At the DFT-r2SCAN level, tetragonal Nb5 Si2 Ta1 (P-4m2, No. 115) shows a volume of 16.6 A^3/atom.
At the DFT-r2SCAN level, AlBP2 (P-4m2) shows a calculated band gap E_g of 0.95 eV.
At the DFT-PBEsol level, BaSiClF5 (I4mm) shows a volume of 21.2 A^3/atom.
At the DFT-HSE06 level, trigonal Hg1 Mg2 Se8 Zn5 (P3m1, No. 156) shows a calculated smallest valence-to-conduction band gap at the same k-point of 1.507 eV.
At the DFT-r2SCAN level, monoclinic Mg3 S3 Se2 Zn2 (Cm, No. 8) shows a harmonic average of the effective mass of holes over crystal directions of 0.582 m_0, a maximum phonon frequency at Γ (simulation cell) of 364.3 cm⁻¹ and an enthalpy of mixing ΔH_mix from the Cm end members Zn5S3Se2 and Mg5S3Se2 of 20.34 meV/atom.
According to PET-OMAD-S (machine-learned potential), rhombohedral Cl6 Na2 Rb1 Y1 (R3, No. 146) has a modulus of rigidity (Hill average) of 6.28 GPa, a Young's modulus E in the Hill approximation of 16.74 GPa, a C11 of 25.46 GPa, a C12 of 14.29 GPa, a C13 of 11.93 GPa and a C33 of 24.11 GPa.
According to PET-OMat-S (machine-learned potential), tetragonal Cs2 F5 Mo1 (P4/mmm, No. 123) (ε_biax = +0.75% in the (001) plane) (remark: not the ground state) has a volume of 25.0 A^3/atom.
At the DFT-r2SCAN level, orthorhombic Cr5 Mn1 (Cmmm, No. 65) (remark: doubtful) shows a spin polarization near the Fermi level of 42.00 %.